| crystal | space group | system | functional | remark | E$_{vac}$ − E$_{F}$ [eV] | experiment |
|---|---|---|---|---|---|---|
| Si$_{2}$Ti | - | slab cut parallel to the (001) plane, ~11 Å thick | SCAN | - | 3.80 | - |
| GeLaPt$_{2}$Si | P4/nmm | (100) face, d$_{slab}$ = 4.4 Å | PW91 | - | 4.12 | - |
| CsRb | - | slab cut parallel to the (010) plane, ~13 Å thick, indexed on the ordered crystal's axes, outermost Cs replaced by K | DFT-PBEsol | - | 2.32 | - |
| CSi$_{3}$ | P3m1 | (11$\bar{2}$0) face, d$_{slab}$ = 10.1 Å | DFT (LDA) | - | 4.81 | - |
| O$_{2}$V(R) | - | (100) face, d$_{slab}$ = 9.1 Å | DFT-PBEsol | - | 5.75 | VO2 (P21/c): work function 4.81 eV |
| orthorhombic PtSi | Pnma | (010) face, d$_{slab}$ = 5.5 Å | AM05 | - | 4.78 | PtSi (Pnma): work function 5.4 eV (approximate mid-value of reported values) |
| As$_{2}$CaCo$_{2}$ | - | slab cut parallel to the (101) plane, ~11 Å thick, indexed on the ordered crystal's axes, outermost As replaced by P | DFT-PBE | doubtful | 4.55 | - |
| Hf3ZrN4 | Imm2 | (100) surface, 6.2 Å film | DFT-r2SCAN | - | 4.05 | - |
| HfTi | Cm | (010) face, d$_{slab}$ = 6.1 Å | DFT-PBEsol | - | 3.27 | - |
| AuPd | P4/nmm | (110) face, d$_{slab}$ = 8.1 Å | RPBE | - | 5.03 | - |
| Se$_{4}$TiZr | - | freestanding sheet | rev-vdW-DF2 | - | 5.47 | - |
| Fe$_{2}$PdPt | Pmmm | (110) face, d$_{slab}$ = 8.7 Å | DFT-PBEsol | - | 5.03 | - |
| C$_{2}$NbTa | P4/mmm | (110) face, d$_{slab}$ = 8.9 Å | r2SCAN+D3(BJ) | - | 3.45 | - |
| delafossite CoO$_{2}$Pt | - | (11$\bar{2}$0) face, d$_{slab}$ = 7.0 Å | DFT-PBEsol | - | 4.62 | - |
| NbP | I4$_{1}$md | (110) face, d$_{slab}$ = 3.5 Å | RPBE | - | 3.96 | - |
| Ag$_{2}$HgSr | Cmcm | (001) face, d$_{slab}$ = 3.8 Å | DFT-r2SCAN | - | 4.06 | - |
| Sn4P3 | R-3m | (10-11) surface, 3.5 Å film | PBE+D3 | - | 4.14 | - |
| Pt3Pd2 | C2/m | (001) surface, 4.4 Å film | WC | - | 4.98 | - |
| PdSi | P4/nmm | (001) face, d$_{slab}$ = 5.0 Å | DFT-r2SCAN | - | 4.35 | - |
| NbSSe | R3m | freestanding sheet, 4 monolayers | DFT-PBE | doubtful | 5.87 | - |
| O$_{4}$RuTi | Cmmm | (010) face, d$_{slab}$ = 13.3 Å | DFT (LDA) | doubtful | 6.16 | - |
| Al$_{2}$Ba$_{3}$Si$_{2}$ | Immm | (100) face, d$_{slab}$ = 6.4 Å | r2SCAN+rVV10 | - | 2.66 | - |
| Au$_{2}$CuSn | P4mm | (110) face, d$_{slab}$ = 5.0 Å | DFT-PBEsol | - | 4.80 | - |
| Co$_{2}$Rh | Immm | (001) face, d$_{slab}$ = 11.5 Å | DFT-PBEsol | - | 4.50 | - |
| Mn3Zn2Al | P4/mmm | (110) surface, 5.8 Å film | AM05 | - | 3.88 | - |
| GeSb2Te4 | - | neutral Sb vacancy (site 2 of 2) in a sheet, 28-atom cell | DFT-r2SCAN | doubtful | 5.28 | - |
| AuCu3-type YSn3 | Pm-3m | (111) surface, 10.7 Å film | DFT-PBE | - | 3.83 | - |
| GaSe | - | neutral gallium antisite on the selenium site in a sheet, 36-atom supercell | DFT (LDA) | doubtful | 4.95 | - |
| MnP-type NiSi | Pnma | (001) face, d$_{slab}$ = 11.2 Å | DFT-r2SCAN | - | 4.50 | NiSi (Pnma): work function 4.82 eV |
| face-centered cubic Sn | - | (110) face, d$_{slab}$ = 8.4 Å | DFT (LDA) | - | 4.30 | Sn (β (white), I41/amd): work function 4.42 eV (photoelectric) |
| Al$_{2}$In | P$\bar{3}$m1 | (10$\bar{1}$0) face, d$_{slab}$ = 8.0 Å | DFT-PBEsol | - | 3.79 | - |
| Al$_{2}$Cu | C2/m | (001) face, d$_{slab}$ = 9.0 Å | DFT-PBEsol | - | 4.43 | - |